According to r2SCAN+SOC, a Zn atom occupying a Pd lattice site (Zn_Pd) (site 1 of 4) in TaPd₉Sb₂ in P4/mmm (11.1% Zn doping) has an electronic density of states near the Fermi level (within about 0.4 eV) of 0.732 states/eV per atom.